DFT results

The point defect Y$_{\mathrm{Ga}}$ in Ga$_{3}$AlP$_{4}$ in #215 (alloy with ordered site occupancies) was studied in HSE06, where its d$_{min}$(Y–P), q = 0 equals 2.63 angstrom and its Y dopant offset from the lattice site at q = 0 equals 0.04 angstrom.